{"compound": "cubic Fe3Sn", "space_group": "Fm-3m, #225", "method": "PBEsol", "electronic DOS in a window of about ±0.4 eV centered on the Fermi energy [states/eV per atom]": 0.900, "spin polarisation in the vicinity of the Fermi level [%]": -35.42, "Voigt–Reuss–Hill shear modulus [GPa]": 50.11, "isotropic Young's modulus in the Voigt–Reuss–Hill (VRH) scheme [GPa]": 137.0, "elastic stiffness constant C11 [GPa]": 188.5, "elastic stiffness constant C12 [GPa]": 163.9}
{"compound": "tetragonal Mg2NiIn8", "space_group": "P4/mmm, #123", "method": "r2SCAN", "electronic DOS in a window of about ±0.4 eV centered on the Fermi energy [states/eV per atom]": 0.392}
{"compound": "tetragonal In2Au2Sn3", "space_group": "I4mm, #107", "method": "optB88-vdW", "electronic DOS in a window of about ±0.4 eV centered on the Fermi energy [states/eV per atom]": 0.411}
{"compound": "tetragonal Ta2WSi2", "space_group": "P4/mbm, #127", "system": "neutral tantalum monovacancy, calculated in a cell of 30 atoms", "method": "PBEsol", "electronic DOS in a window of about ±0.4 eV centered on the Fermi energy [states/eV per atom]": 0.500}
{"compound": "rhombohedral Bi4SeS2", "space_group": "R-3m, #166", "method": "rMGGAC", "electronic DOS in a window of about ±0.4 eV centered on the Fermi energy [states/eV per atom]": 0.158}
{"compound": "NiAl2O4", "space_group": "Fd-3m", "system": "Co substituting for Ni, 25% Co", "method": "AM05", "remark": "doubtful: the cells may differ in a second way, such as a distortion that only some of them made, so their differences needn't come from the stated change", "electronic DOS in a window of about ±0.4 eV centered on the Fermi energy [states/eV per atom]": 0.443}
{"compound": "Ni7Zn3", "space_group": "C2/m", "system": "Al substituting for Ni (site 2 of 4), 14.3% Al", "method": "optB86b-vdW", "electronic DOS in a window of about ±0.4 eV centered on the Fermi energy [states/eV per atom]": 0.854, "net μ_spin per cell [μ_B]": 0.000, "maximum atom-resolved spin moment [μ_B]": 0.000}
{"compound": "Sr3Pd4Bi2Sb2", "space_group": "P-3m1", "system": "neutral Pd vacancy (8-fold site), 44-atom cell", "method": "PBEsol", "electronic DOS in a window of about ±0.4 eV centered on the Fermi energy [states/eV per atom]": 0.418}